Simulation summary

compound; symmetry; system; method; remark; result
Y2PBi; #129; -; GGA-PBEsol; without LO-TO splitting; highest zone-center phonon 343 cm-1
Ti2AlC; #160; -; r²SCAN; without LO-TO splitting; highest zone-center phonon 653 cm-1
MgZnHg4Se4Te2; Cm; at 8 GPa; HISS; -; calculated smallest direct gap 1.467 eV
Ag2ZnBr4; #82; -; HSE; -; volume 31.2 Å³/atom